formula  symmetry  system  method  remark  electron effective mass [m_e]
InTlCs₂Cl₄  No. 10  -  mTASK  -  0.80
BaCsCO₃F  No. 187  -  DFT-LDA  -  0.52
SrGe₂I₆  No. 12  -  rVV10  -  0.45
AuRb₂Br  No. 166  -  DFT-LDA  -  0.38
SnPb₂Cd₂S₅  No. 160  -  HISS  doubtful  0.23
Zn₃Cd₂SSe₄  No. 160  -  TASK  -  0.17
In₃ScTe₆  No. 146  -  r²SCAN+D3(BJ)  doubtful: the gap is so narrow that the bands may be inverted  0.22
YNaK₂I₆  No. 146  -  r²SCAN+SOC  doubtful  2.93
NaLiAl2Te4  I-4  -  DFT-LDA  doubtful  0.61
YSc3Al2N6  P2/m  -  rVV10  -  0.24
KLiSO₄  No. 82  -  DFT-LDA  -  0.62
Sn₃S₄Se₂  No. 12  -  r²SCAN+D3(BJ)  doubtful  0.40
SnSi₆C₇  No. 119  -  DFT (PBEsol)  doubtful  0.35
Pb₂Ba₂SbSe₂Br  No. 139  -  HSE06 hybrid DFT  -  0.19
Ga₂RbKF₆  No. 1  -  vdW-DF2  doubtful  1.08
GaCuAg₂F₆  No. 12  -  HSE06 hybrid DFT  doubtful: it relaxed to a cell whose proportions differ from the given one's by over 8%  0.76
Y2HfTiN2O4  C2  -  mBEEF  -  0.87
In₃ZnPTe₃Se  No. 1  -  DFT-LDA  -  0.07
CdHg₃S₂Se₂  No. 35  -  TASK  -  0.05
VZnO₃  No. 63  -  DFT (PBEsol)  -  1.50
CoVSi  No. 216  -  r2SCAN meta-GGA  -  0.39
KRb3Li2Bi2  Pm  -  DFT (PBEsol)  -  0.10
Al₄GaP₅  No. 119  -  r2SCAN meta-GGA  doubtful  0.33
Mg6Te5S  Pm  -  r²SCAN+D3(BJ)  -  0.26
KBrCl₂  No. 166  -  DFT-LDA  -  0.99
lithium aluminum ditelluride  No. 164  -  r²SCAN+D3(BJ)  -  0.28
LuAsS₂  No. 8  -  mTASK  -  0.47
hafnium germanate  No. 141  -  DFT (PBEsol)  -  0.45
SnCdLi₂Te₄  No. 82  -  rVV10  -  0.38
LiNaRb₂S₂  No. 115  -  DFT (PBEsol)  -  0.29
AlIn₂ScO₆  No. 12  -  r2SCAN meta-GGA  -  0.33
Li₆SbAs  No. 129  2 + 2 superlattice  rMS-RPBEl  doubtful  0.37